Simulation summary

[HSE06-D3(BJ)//r2SCAN+rVV10] clean GaSb (110) facet, reaction Zn (adatom) + Ga (top layer) → Zn (top layer) + Ga (adatom) (an adatom's exchange into the top layer), 1.58 nm² cell (remark: not checked against measurements): reaction energy = 0.11 eV
[PBEsol on HSE06 geometries] monoclinic HfO2 (space group P21/c), Mo on Hf's site, charge 0, spin 1, about C1 symmetry, nucleus: Mo with 7 O at 2.01 to 2.19 Å, part of the defect and with the most spin (remark: not checked against measurements; the sign means little, as η is near 1): quadrupole coupling eQVzz/h of ⁹⁵Mo = -3.90 MHz
[PBEsol] GaP, vanadium atom occupying a Ga lattice site, neutral, 2 unpaired electrons (remark: from a small supercell, whose images affect the defect strongly): on-site force constant of V (in any direction) = 13.5 eV/Å²
[optB88-vdW//rev-vdW-DF2] an adlayer of CN on Si-terminated PtSi(011) (axes b < a < c), 1.58 nm² cell (remark: not checked against measurements; the surface itself rearranges; lies above a mixture of thinner and denser layers in rev-vdW-DF2): mean formation energy per adsorbate (7.6 per nm², against CH4(g), NH3(g) and H2(g)) = 2.61 eV
[r2SCAN] amorphous In-Ga-Zn oxide (In:Ga:Zn = 1:2:1), O atom (bonded to 1 In, 2 Ga and 1 Zn at 2.00 to 2.10 Å), defect-free, quenched sample 1 (remark: such values missed their lab check; a learned potential made the glass; the sign means little, as η is near 1): quadrupole coupling C_Q of ¹⁷O = 2.47 MHz, field-gradient asymmetry η = 0.99
[B2GP-PLYP-D3(BJ)//ωB97X-D3(BJ)] gaseous ReO, name: rhenium monoxide (remark: a ground state's spin is unsure; lacks the spin-orbit correction): electronic energy of the sextet relative to the quartet = 0.18 eV
[DD-PBE0 on HSE06 geometries] hexagonal La2O3 (space group P-3m1), pair made of H at an interstitial site and H at an interstitial site, charge -1, spin 1/2, about C2 symmetry, nucleus: O with 4 La at 2.30 to 2.43 Å and 2 H at 2.46 to 2.55 Å, 2.46 Å from the atom with the most spin, mean of 2 alike (remark: this charge is never the stable one): isotropic ¹⁷O hyperfine coupling a = -11.9 MHz, axial ¹⁷O hyperfine coupling b (A∥ = a + 2b) = -9.25 MHz, quadrupole coupling eQVzz/h of ¹⁷O = 1.39 MHz, net spin on the atom (in its Voronoi cell) = 0.052 electrons
[RPBE] individual Ru atom on the (110) surface of V (remark: the same calculation in r2SCAN+rVV10 missed its lab check on metal adatoms; the slab's magnetism may be an artefact): adsorption energy from the free atom (negative if bound) = -6.295 eV
[rev-vdW-DF2] surface reaction CH3N(CH3)CH2CN(CH3)CH3_ads → CH3N(CH3)CCH2_ads + N(CH3)2_ads at the Al/Ni-terminated (110) surface of NiAl (remark: not checked against measurements): reaction energy (each species adsorbed separately) = -0.07 eV
[B2GP-PLYP-D3(BJ)//ωB97X-D3(BJ)] electron-attachment-induced CO loss from gas-phase MnH(CO)2 giving MnH(CO)⁻ (remark: not checked against measurements; a ground state's spin is unsure; spin-contaminated): thermochemical threshold energy at 0 K = 0.11 eV
[RPBE//rev-vdW-DF2] atomic C overlayer on Si-terminated IrSi(011), with axes b < a < c, 1.57 nm² cell (remark: not checked against measurements; the surface itself rearranges; at best metastable in rev-vdW-DF2): mean formation energy per adsorbate (10.2 per nm², against CH4(g) and H2(g)) = 3.22 eV, mean formation energy per adsorbate (10.8 per nm², against CH4(g) and H2(g)) = 3.23 eV, mean formation energy per adsorbate (11.4 per nm², against CH4(g) and H2(g)) = 3.29 eV
[HSE06] Ga vacancy near the interface of Al2O3 on GaN(0001), 1.6 Å into the GaN from interface 2, the N face, (000-1), of GaN against Al2O3, at a site bonded to 4 N (remark: one site in one model; shallow levels aren't counted; the defect moves or rebonds away from this site): stable charge with the Fermi level at the VBM of GaN = 4 e, stable charge with the Fermi level at the CBM of GaN = -3 e
[ωB97M-V//ωB97X-D3(BJ)] gas-phase reaction e + SeO → O⁺ + Se + 2e (remark: not checked against measurements): thermochemical threshold energy at 0 K = 18.06 eV
[ωB97M-V/SMD//B3LYP-D4] Si-O bond breaking by OH⁻ in the water-solvated Si(CH3)2F-OSiH3 cluster model of a low-permittivity organosilicate, 3 further explicit waters, etchant at 1 mol/L, associative path (remark: this method missed its lab check): gas-phase electronic part of the Gibbs energy barrier at 25 °C = -74.9 kJ/mol, continuum solvation part of the Gibbs energy barrier at 25 °C = 57.7 kJ/mol, zero-point part of the Gibbs energy barrier at 25 °C = 10.1 kJ/mol, thermal enthalpy part of the Gibbs energy barrier at 25 °C = -3.1 kJ/mol, entropic (-TΔS) part of the Gibbs energy barrier at 25 °C = 59.3 kJ/mol
[B2GP-PLYP-D3(BJ)//ωB97X-D3(BJ)] gas-phase DEA reaction C2F5CH2OH + e⁻ → CF3CFCH2OH + F⁻, parent molecule: 2,2,3,3,3-pentafluoro-1-propanol (remark: not checked against measurements): thermochemical threshold energy at 0 K = 1.59 eV
[scalar-relativistic PBE0] an isolated pair of neutral Ge and Lu atoms, lowest electronic state found, relative to the separate atoms (remark: not checked against measurements): interaction energy (0.35 Å apart) = 7951.5 eV, interaction energy (0.4 Å apart) = 5358.9 eV, interaction energy (0.45 Å apart) = 3747.2 eV, interaction energy (0.5 Å apart) = 2691.3 eV, interaction energy (0.6 Å apart) = 1442.3 eV, interaction energy (0.7 Å apart) = 789.0 eV